Simulation summary

Task: estimate the r2SCAN+rVV10 result for Cu7Au in P4/mmm, tetragonal.
Answer: ΔHf -0.01 eV atom⁻¹

Q: What does r2SCANh give for Ca7Cu16SnS16 in P-3m1, trigonal?
A: The ΔHf is -1.05 eV atom⁻¹.

Task: estimate the r2SCAN meta-GGA result for TbPdGe in Pnma, orthorhombic.
Answer: ΔHf -1.05 eV atom⁻¹

Q: What does r2SCAN+rVV10 give for VAsO4 in Pbcn, orthorhombic?
A: The ΔHf is -1.87 eV atom⁻¹.

Task: estimate the r2SCAN+rVV10 result for Mg2CdZnO4 in I-42m, tetragonal.
Answer: ΔHf -2.14 eV atom⁻¹

Q: What does r2SCAN+U give for Co16GeO3(CO3)15 in R32?
A: The ΔHf is -1.51 eV atom⁻¹.

Q: What does HSE06 hybrid DFT give for Cu3MgNi4V16O48 in C2, monoclinic?
A: The ΔHf is -2.19 eV atom⁻¹.

Task: estimate the r2SCAN+rVV10 result for ZnGaPbSb3 in Imm2, orthorhombic.
Answer: ΔHf -0.02 eV atom⁻¹

Task: estimate the r2SCAN meta-GGA result for CaHo2ZrN4 in Fmm2, orthorhombic.
Answer: ΔHf -1.86 eV atom⁻¹

Task: estimate the r2SCAN meta-GGA result for BiRuO5 in P1, triclinic.
Answer: ΔHf -0.90 eV atom⁻¹

Task: estimate the r2SCAN meta-GGA result for tungsten dinitride in P6422, hexagonal.
Answer: ΔHf -0.30 eV atom⁻¹

Task: estimate the r2SCAN+rVV10 result for ZrSnO4 in I41/a, tetragonal.
Answer: ΔHf -2.80 eV atom⁻¹